Simulation summary

Task: estimate the r2SCAN+D3(BJ) result for a neutral C interstitial (Cᵢ) in monoclinic Ga1 Rh5 Y6 [C2/m] (24-atom cell).
Answer: density of states within about 0.4 eV of the Fermi energy 0.487 states/eV per atom

Task: estimate the WC result for monoclinic Br2 Cl4 K2 Mo1 [C2/m].
Answer: density of states within about 0.4 eV of the Fermi energy 0.413 states/eV per atom, spin polarization near EF 99.86 % and maximum site-projected spin moment 1.287 Bohr magnetons

Task: estimate the r2SCAN+SOC result for Mg-site In (In_Mg) (site 5 of 5) in hexagonal Mg15 Y1 [P6̄m2] (1 in 30).
Answer: density of states within about 0.4 eV of the Fermi energy 0.447 states/eV per atom

Task: estimate the BEEF-vdW result for eta2-AlCu.
Answer: density of states within about 0.4 eV of the Fermi energy 0.208 states/eV per atom

Q: What does MS0 give for Nb3Te4 [P63/m]?
A: The density of states within about 0.4 eV of the Fermi energy is 0.413 states/eV per atom.

Task: estimate the r2SCAN-L result for N-site P (P_N) in monoclinic I1 N2 Sr2 [C2/c] (1 in 12).
Answer: density of states within about 0.4 eV of the Fermi energy 0.425 states/eV per atom

Q: What does r2SCAN+D3(BJ)-ATM give for tetragonal Au1 Cu1 Sn1 [I4/mmm]?
A: The density of states within about 0.4 eV of the Fermi energy is 0.281 states/eV per atom.

Q: What does DFT-PBEsol give for Ba-site Sr (Sr_Ba) in tetragonal Ba2 In4 Sn1 Zn3 [P4̄m2] (25% Sr) (remark: doubtful: the k-mesh, or the interpolation on it, may be too coarse)?
A: The density of states within about 0.4 eV of the Fermi energy is 0.349 states/eV per atom.

Q: What does BLYP give for a neutral N interstitial (Nᵢ) in rhombohedral Mg2 Ni3 Si1 [R3̄m] (24-atom cell)?
A: The density of states within about 0.4 eV of the Fermi energy is 0.454 states/eV per atom.

Task: estimate the DFT-PBEsol result for Li substituting for Ga (4-fold site) in Ba2Au4AgGa3 [P-4m2] (1 in 12).
Answer: density of states within about 0.4 eV of the Fermi energy 0.481 states/eV per atom

Task: estimate the MS1 result for Se-site P (P_Se) in hexagonal Pb3 Se1 Zr5 [P6₃/mcm] (1 in 4).
Answer: density of states within about 0.4 eV of the Fermi energy 0.487 states/eV per atom

Task: estimate the HISS result for a neutral Ca monovacancy (V_Ca) (next to 2 Al, 6 Ca and 6 Mg) in monoclinic Al1 Ca6 Mg5 [C2/m] (24-atom cell).
Answer: density of states within about 0.4 eV of the Fermi energy 0.563 states/eV per atom